First-principles data

We ran r²SCAN+rVV10 on Ce2NiSiI2 (space group P3m1) and found that its energy above hull (E_hull) is 0.0 meV/atom, its cohesion energy is 4.76 eV atom⁻¹, its density is 5.90 g/cm3 and its DFT+SOC formation energy is -1.201 eV atom⁻¹.